At the r2SCAN level, NaBaTiNbO6 (F-43m) shows an energy separation ΔE to the next valence band of 0.00 eV.

At the r2SCAN level, Ti8RhCu3 (P4/mmm) shows an imaginary part of the interband dielectric function at 3 eV of 11 and an imaginary part of the interband dielectric function at 5 eV of 8.9.

At the r2SCAN level, Ba3Al2HfO8 (P-3m1) shows a Ba 5p electron count per atom (filled states) of 5.9, a DOS-weighted average of E − E_VBM over occupied Ba 5p states of -11.01 eV, an Al 3p electron count per atom (filled states) of 0.8, a DOS-weighted average of E − E_VBM over occupied Al 3p states of -3.20 eV, a Hf 5d electron count per atom (filled states) of 1.8 and a DOS-weighted average of E − E_VBM over occupied Hf 5d states of -3.70 eV.

At the r2SCAN level, Y2Co2Ag (Cmmm) shows a density of states at the Fermi level of 0.38 per eV per atom.

At the r2SCAN level, Na4CeHo3S8 (R-3m) shows a distance to the convex hull of 8 meV atom⁻¹, a calculated density of 4.44 g/cm³ and a net moment μ_net not counting the holmium 4f electrons of 1 μB per formula unit.

At the r2SCAN level, ZrTiNi2Cu2Al2 (P-4m2) shows a bulk modulus K of 158 GPa.

At the r2SCAN level, Mo4Fe2Si5 (Ibam) shows a main component Vzz of the EFG tensor at Fe of 3.97 ×10²¹ V/m² and an EFG asymmetry parameter η at the Fe site of 0.38.

According to r2SCAN, MoPd3 (I4/mmm) has a worst-axis resistivity scaling figure of merit ρ0 × λ of 22.4 ×10⁻¹⁶ Ω m² and a transport spin polarisation of 10 %.